Computed values

Compound	Space group	System	Theory	Remark	A_iso(²⁹Si) [MHz]	Anisotropic ²⁹Si hyperfine constant b (A∥ = a + 2b) [MHz]
4H-SiC	P63mc	Co on Si's site, 4H polytype, charge -1, spin 2, on the hexagonal site of Si, about Cs symmetry, nucleus: Si with 4 C at 1.84 to 1.90 Å, 3.08 Å from the atom with the most spin	PBEsol on HSE06 geometries	the ground state is unsure; not a gapped ground state in this method; the isotropic part lacks core polarization	-3.39	-0.79
c-Si	-	defect pair of an interstitial F atom and a substitutional Zn impurity, charge 0, spin 1/2, about Cs symmetry, nucleus: Si with 4 Si at 2.35 to 2.36 Å, 3.68 Å from the atom with the most spin	PBEsol on HSE06 geometries	the isotropic part lacks core polarization	-17.1	-4.78
alpha-quartz SiO₂	P3₂21	defect pair of the O self-interstitial and the O self-interstitial, charge -1, spin 1/2, about C1 symmetry, nucleus: Si with 5 O at 1.63 to 1.97 Å, 2.72 Å from the atom with the most spin	r2SCAN on HSE06 geometries	the isotropic part lacks core polarization	7.43	-0.74
beta-Si₃N₄	-	defect pair of P at the Si position and B at the Si position, charge +1, spin 1/2, about C1 symmetry, nucleus: Si with 4 N at 1.72 to 1.82 Å, 1.82 Å from the atom with the most spin	DD-PBE0 on HSE06 geometries	the isotropic part lacks core polarization	26.7	0.29